| Crystal | Symmetry | Method | Result |
|---|---|---|---|
| Ba$_{5}$SnCl$_{5}$ | C2/m, no. 12 | r²SCAN+rVV10 | states at Fermi level with spin-orbit coupling 0.29 per eV per atom |
| Tl$_{3}$InNp$_{2}$Se$_{6}$ | C2/m, no. 12 | r²SCAN+rVV10 | states at Fermi level with spin-orbit coupling 0.10 per eV per atom |
| AuBi2 | Fm-3m | r²SCAN+rVV10 | states at Fermi level with spin-orbit coupling 0.28 per eV per atom |
| TiTa$_{2}$Ir | P4$_{2}$/mmc, no. 131 | r²SCAN | states at Fermi level with spin-orbit coupling 0.57 per eV per atom; cohesive energy with spin-orbit coupling 7.11 eV/atom |
| Hf2Zr3Rh | Cmmm | r²SCAN | states at Fermi level with spin-orbit coupling 1.02 per eV per atom; cohesive energy with spin-orbit coupling 5.94 eV/atom |
| LaIr$_{4}$Ge$_{2}$ | P4$_{2}$/mnm, no. 136 | r²SCAN | states at Fermi level with spin-orbit coupling 0.42 per eV per atom |
| Tl$_{3}$AgMn$_{2}$Se$_{6}$ | C2/m, no. 12 | r²SCAN | states at Fermi level with spin-orbit coupling 0.44 per eV per atom |
| Y$_{3}$Ir$_{2}$In | P4/mmm, no. 123 | r²SCAN | states at Fermi level with spin-orbit coupling 0.47 per eV per atom |
| CaZnSn$_{2}$ | P4/mmm, no. 123 | r²SCAN | states at Fermi level with spin-orbit coupling 0.39 per eV per atom |
| TaFeIrGa | F-43m | r²SCAN | states at Fermi level with spin-orbit coupling 0.30 per eV per atom |
| SrPd$_{3}$Bi$_{2}$ | C2/m, no. 12 | r²SCAN | states at Fermi level with spin-orbit coupling 0.45 per eV per atom |
| Hf8Sn | I4/mmm | r²SCAN | states at Fermi level with spin-orbit coupling 1.02 per eV per atom |